First-principles data

pristine Ru(0001), one impact of a neutral 25 eV Kr atom, normal incidence, impact parameter 0.77 Å to a topmost Ru and 1.30 Å to a second Ru 2.0 Å below the top, T = 0 K, at maximum force on the projectile / r2SCAN molecular dynamics (remark: one trajectory, not a mean) / projectile force F_proj 45.8 eV/Å / projectile–nearest Ru distance 1.70 Å / projectile depth below the topmost host atom (negative if above) -1.37 Å / kinetic energy carried by the projectile 9.14 eV
free sheet of graphene, one impact of a neutral 25 eV Kr atom, incident along the normal, aimed at a point 0.1 Å from the highest C atom, on a line that passes 0.10 Å from C at the top and 1.36 Å from C at the top, slab at 0 K, at the moment of the greatest force on the projectile / r2SCAN molecular dynamics (remark: one trajectory, not a mean) / projectile force F_proj 19.1 eV/Å / projectile–nearest C distance 1.87 Å / projectile depth below the topmost host atom (negative if above) -1.35 Å / kinetic energy carried by the projectile 9.99 eV
initially bare Si(100), with buckled dimers (p(2×2)), after adding 10.2 Cl per nm², one impact of a neutral 50 eV Ar atom, incident along the normal, aimed at a point 0.1 Å from the middle of the widest gap between the top atoms, on a line that passes 0.29 Å from Cl 1.1 Å below the top and 0.60 Å from Si 3.0 Å below the top, slab at 0 K, at the moment of the greatest force on the projectile / r2SCAN molecular dynamics (remark: one trajectory, not a mean) / projectile force F_proj 72.4 eV/Å / projectile–nearest Cl distance 1.36 Å / kinetic energy carried by the projectile 14.15 eV
initially bare TiN(100), after 2.8 exchanges per nm² of N for 3 Cl, one impact of a neutral 25 eV Ar atom, incident along the normal, aimed at a point 0.1 Å from the highest Ti atom, on a line that passes 0.10 Å from Ti at the top and 0.09 Å from N 1.9 Å below the top, slab at 0 K, at the moment of the greatest force on the projectile / r2SCAN molecular dynamics (remark: one trajectory, not a mean) / projectile force F_proj 54.5 eV/Å / projectile–nearest Ti distance 1.52 Å / projectile depth below the topmost host atom (negative if above) -1.41 Å / kinetic energy carried by the projectile 4.90 eV
clean Si₀.₅Ge₀.₅(100)-p(2×2) surface with buckled dimers, one impact of a neutral 50 eV Ar atom, incident along the normal, aimed at a point 0.1 Å from the highest Si atom, on a line that passes 0.10 Å from Si 0.9 Å below the top and 1.97 Å from Ge 3.1 Å below the top, slab at 0 K, at the moment of the greatest force on the projectile / r2SCAN molecular dynamics (remark: one trajectory, not a mean) / projectile force F_proj 88.6 eV/Å / projectile–nearest Si distance 1.33 Å / kinetic energy carried by the projectile 15.08 eV
rearranged form of bare β-Si3N4(0001), one impact of a neutral 50 eV Ar atom, incident at 75° from the normal, on a line that passes 0.98 Å from N at the top and 1.38 Å from Si 0.6 Å below the top, slab at 0 K, at the moment of the greatest force on the projectile / r2SCAN molecular dynamics (remark: one trajectory, not a mean) / projectile force F_proj 19.2 eV/Å / projectile–nearest N distance 1.63 Å / projectile depth below the topmost host atom (negative if above) -1.32 Å / kinetic energy carried by the projectile 38.24 eV
freestanding monolayer h-BN, one impact of a neutral 25 eV H atom, incident along the normal, aimed at a point 0.1 Å from the highest B atom, on a line that passes 0.10 Å from B at the top and 1.38 Å from N at the top, slab at 0 K, at the moment of the greatest force on the projectile / r2SCAN molecular dynamics (remark: one trajectory, not a mean) / projectile force F_proj 123.3 eV/Å / projectile–nearest B distance 0.54 Å / projectile depth below the topmost host atom (negative if above) -0.51 Å / kinetic energy carried by the projectile 0.68 eV
fluorinated monoclinic HfO₂ (1̄11) with 18.3 fluorine atoms per square nanometre, after 2.3 replacements per square nanometre of an O atom by 2 fluorine atoms, one impact of a neutral 25 eV Ar atom, normal incidence, b(F) = 1.32 Å and b(Hf) = 0.56 Å, with F 1.0 Å above and Hf 0.5 Å below the top, T_s = 0 K, taken at maximum projectile force / r2SCAN molecular dynamics (remark: one trajectory, not a mean) / projectile force F_proj 36.9 eV/Å / projectile–nearest Hf distance 1.78 Å / projectile depth below the topmost host atom (negative if above) -1.00 Å
two-dimensional MoS₂ monolayer, one impact of a neutral 25 eV C atom, incidence along the surface normal, lateral distance 1.44 Å to one S at the top and 1.89 Å to another S at the top, slab temperature 0 K, at peak projectile force / r2SCAN molecular dynamics (remark: one trajectory, not a mean) / projectile force F_proj 16.6 eV/Å / projectile–nearest Mo distance 1.59 Å / projectile depth below the topmost host atom (negative if above) 1.13 Å / kinetic energy carried by the projectile 22.25 eV
initially bare W(110), after adding 14.2 O per nm², one impact of a neutral 25 eV Ar atom, incident along the normal, aimed at a point 0.1 Å from the highest W atom, on a line that passes 1.59 Å from O 1.2 Å above the top and 1.61 Å from O 1.2 Å above the top, slab at 0 K, at the moment of the greatest force on the projectile / r2SCAN molecular dynamics (remark: one trajectory, not a mean) / projectile force F_proj 50.6 eV/Å / projectile–nearest W distance 1.66 Å / projectile depth below the topmost host atom (negative if above) -1.61 Å / kinetic energy carried by the projectile 0.73 eV